Computed values

With LDA, we obtain for Ga<sub>3</sub>AlSe<sub>2</sub>S<sub>2</sub> [P3m1, trigonal] (remark: doubtful: it includes the strain energy of another functional's geometry) an E<sub>form</sub> of -0.68 eV atom⁻¹.
Calculations on Hg<sub>3</sub>Zn<sub>2</sub>Se<sub>2</sub>Te<sub>3</sub> [Imm2, orthorhombic] with Stillinger-Weber (force field) (remark: without LO-TO splitting) yield a highest-frequency Γ mode without LO–TO splitting of 307 cm⁻¹.